DFT results

At the DFT-r2SCAN level, the 121Sb Mössbauer effect in BaNiSbH₂ (space group P6₃/mmc, No. 194) shows an isomer shift against InSb (Sb) of 0.45 mm/s, a quadrupole coupling (Sb) of -0.49 mm/s, a field gradient Vzz (Sb) of 1.12 ×10²¹ V/m² and a field gradient's asymmetry (Sb) of 0.00. According to DFT-r2SCAN, SrZn₂AlSn (space group I4mm, No. 107) has an elastic constant (C11) of 97.5 GPa, an elastic constant (C12) of 29.8 GPa, an elastic constant (C13) of 32.9 GPa, an elastic constant (C33) of 109 GPa, an elastic constant (C44) of 24.8 GPa and an elastic constant (C66) of 30.2 GPa. At the DFT-r2SCAN level, LiPdIn₂ (space group Fm3̄m, No. 225) shows an interband ε2 (0.5 eV) of 45, an interband ε2 (0.75 eV) of 23, an interband ε2 (1 eV) of 14, an interband ε2 (1.25 eV) of 11, an interband ε2 (1.5 eV) of 11 and an interband ε2 (2 eV) of 21. At the DFT-r2SCAN level, Hf3Mn2Cu (space group P4/mmm) shows a colour CIELAB (L*) of 72, a colour CIELAB (a*) of 0.00, a colour CIELAB (b*) of 3 and a colour CIELAB (C*) of 3.